In₃Te₂S₂ in C2/m was studied in r²SCAN+rVV10, where its net spin moment equals 0.00 μ_B/atom.
V₃S₄ in C2/m was studied in DFT (r2SCAN), where its maximum local magnetic moment equals 1.84 μ_B, its saturation magnetization equals 0.00 T, its modulus of the electron spin polarization P(EF) equals 0.00 % and its energy by which FM order is favored over the best competing order equals -107 meV per magnetic atom.
Within DFT (r2SCAN), Al₂Mo₃Nb₃ in Pmm2 (spin-paired calculation) is found to have a crystallographic density Dx of 7.95 g/cm³, a crystal binding energy relative to isolated atoms of 5.66 eV per atom and a DOS at the Fermi level of 0.933 per eV per atom.
Ga₂Ba₃O₆ in Ccce was studied in DFT (r2SCAN), where its average volume per atom equals 16.1 A^3/atom.